1. tetragonal IrO6Sc2 in P42/mnm: r²SCAN average linear thermal expansion coefficient at 100 K 0.7 ppm/°C, average linear thermal expansion coefficient at 200 K 2.9 ppm/°C, average linear thermal expansion coefficient at 300 K 4.3 ppm/°C, average linear thermal expansion coefficient at 400 K 5.1 ppm/°C, average linear thermal expansion coefficient at 500 K 5.5 ppm/°C, average linear thermal expansion coefficient at 700 K 5.9 ppm/°C
2. rhombohedral O7PSc3 in R3m, holes: r2SCAN with spin–orbit coupling Seebeck coefficient α for a doping density of 1e+18/cm³ at 300 K 744 μV/K, Seebeck coefficient α for a doping density of 1e+19/cm³ at 300 K 545 μV/K, Seebeck coefficient α for a doping density of 1e+20/cm³ at 300 K 347 μV/K, Seebeck coefficient α for a doping density of 1e+21/cm³ at 300 K 156 μV/K
3. Ba2P7Br in P21/m, holes: HSE06 with spin–orbit coupling Seebeck coefficient α for a doping density of 1e+18/cm³ at 900 K 684 μV/K, Seebeck coefficient α for a doping density of 1e+19/cm³ at 900 K 486 μV/K, Seebeck coefficient α for a doping density of 1e+20/cm³ at 900 K 290 μV/K, Seebeck coefficient α for a doping density of 1e+21/cm³ at 900 K 103 μV/K
4. orthorhombic BaGeN2 in Cmce, mobile electrons: r2SCAN with spin–orbit coupling Seebeck coefficient α for a doping density of 1e+18/cm³ at 900 K -564 μV/K, Seebeck coefficient α for a doping density of 1e+19/cm³ at 900 K -370 μV/K, Seebeck coefficient α for a doping density of 1e+20/cm³ at 900 K -205 μV/K, Seebeck coefficient α for a doping density of 1e+21/cm³ at 900 K -120 μV/K